Computed values

Within DFT-PBE, Li2TaNbO6 [R-3] (remark: doubtful: it includes the strain energy of another functional's geometry) is found to have a formation energy per atom of -2.61 eV atom⁻¹.